Simulation summary

When the reaction SiH2I2* → SiH2I* + I* on Si-terminated NbSi2(10-12) precovered with 6.5 Br per nm² (1.53 nm² cell) is calculated with rev-vdW-DF2 (remark: not checked against measurements; the surface itself rearranges; the layer rearranges into a higher form than its reference, and a lower one may exist), the reaction energy relative to isolated adsorbed species, without coadsorbate interactions is 0.36 eV.
We ran r2SCAN on a defect pair of a silicon dopant on an arsenic site and a nitrogen dopant on an arsenic site in GaAs (charge state -1, Cs symmetry) and found that its average N–Ga bond length (4 bonds of the defect N, 64-site supercell, single k-point) is 2.085 angstrom, its average Si–Ga bond length (4 bonds of the defect Si, 64-site supercell, single k-point) is 2.393 angstrom and its total spin magnetic moment is 0 μ_B.
We ran ωB97M-V//ωB97X-D3(BJ) on gaseous TeH(NHtBu) (name: (tert-butylamido)hydridotellurium) and found that its Te 5p AO contribution to the ionized MO (vertical ionization) is 96 % and its hole-orbital RMS radius (vertical ionisation) is 1.6 angstrom.
When Cr on Al's site in Al4Sb3As [P-43m] (an ordered alloy) is calculated with DD-RSH-CAM (remark: this method missed its lab check on levels), the zero-phonon line for electron capture in charge state 0 is 0.98 eV, the relaxation energy for electron capture in charge state 0 is 0.12 eV, the ⟨ħω⟩ (e⁻ capture, initial q = 0) is 31 meV, the lower-bound Huang-Rhys factor for capture of an electron by the defect with charge 0 is 3.8, the classical activation energy for non-radiative electron capture by a centre of charge 0 is 1.57 eV and the luminescence peak if a centre of charge 0 captures an electron radiatively is 0.86 eV.
We ran PBE0-D3(BJ)/SMD//B3LYP-D4 on the aqueous cleavage of the Si-N bond of SiF3-NHSiH3 (a cluster model of silicon nitride) by HF2⁻ (6 further explicit waters, etchant at 1 mol/L, associative path) (remark: this method missed its lab check; the change with temperature is unreliable; rough, as its top isn't a saddle; ωB97M-V's Si-N barriers are far below those from measured etch rates) and found that its log10 of the reaction rate per bond in 1/s from the Eyring equation at 80 °C with 1 M etchant is 6.9.
We ran ωB97X-D3(BJ) on the reactant complex of the gas-phase oxidative addition MoHCp(CO)2 + N2H4 → MoH(NH2)2Cp(CO)2 (singlet) and found that its entropy change from the isolated reactants at 298 K and 1 bar is -170.5 J/(mol K) and its net charge of the first reactant fragment from Hirshfeld population analysis is -0.21 e.
When the reaction Ti(N(CH3)2)3Cp(g) + 3/2 (CH3)2NNH2(g) → TiN(s) + CpH(g) + 3/2 HN(CH3)2(g) + 3 CH3NCH2(g) + H2(g) + 1/2 NH3(g) is calculated with rev-vdW-DF2 (remark: this method missed its lab check, putting depositions too far uphill), the ΔE$_{rxn}$ (electronic) is 0.73 eV, the thermodynamic driving force as ΔG of reaction at 200 °C, each gas at 1 bar is -3.09 eV, the thermodynamic driving force as ΔG of reaction at 300 °C, each gas at 1 bar is -3.77 eV and the thermodynamic driving force as ΔG of reaction at 400 °C, each gas at 1 bar is -4.45 eV.
We ran HSE06 on a selenium dopant on a fluorine site in rutile MgF$_{2}$ [P4$_{2}$/mnm, #136] (chemical potentials referenced to the elemental phases) (remark: not checked against measurements) and found that its energy of formation for net charge 0 with the electron chemical potential at the VBM is 8.19 eV and its energy of formation for net charge -1 with the electron chemical potential at the VBM is 14.03 eV.
We ran rev-vdW-DF2 on the reaction CH* → C* + H* on Al-terminated Ni2Al3(10-11) (remark: not checked against measurements) and found that its reaction energy relative to isolated adsorbed species, without coadsorbate interactions is 0.57 eV.
We ran r2SCAN on an O atom (bonded to 1 Ga and 2 Zn at 1.87 to 2.03 Å) in amorphous Ga-Zn-O with Ga:Zn = 1:2 (undefected host, quenched structure no. 4) (remark: such values missed their lab check; a learned potential made the glass) and found that its electric quadrupole coupling constant C_Q of the O-17 nucleus is 4.81 MHz and its electric field gradient asymmetry parameter is 0.63.
We ran dielectric-dependent range-separated hybrid r²SCAN on Pb_W point defect in suspended monolayer 2H-WSe$_{2}$ (remark: such values missed their lab check) and found that its (2-/-) defect level above the top of the valence band is 2.20 eV, its (2-/-) defect level below the bottom of the conduction band is 0.37 eV and its CTL (-1/-2) w.r.t. vacuum is -3.56 eV.
We ran r²SCAN+rVV10 on Si dangling bond with two Si and one O back bonds near the Si(001)/HfSiO$_{4}$ interface (0.6 Å into the Si from interface 2, the lower (001) face of Si against HfSiO4, total charge 0, reaction: Si• + HCl → Si-Cl + H) (remark: one path at one site in one model; the released atom ends up bonded, not free; an end point may not be fully relaxed; the path dips below its end; not checked against measurements) and found that its energy of the reaction-path end point relative to the neutral dangling bond and HCl at infinite separation is 0.02 eV.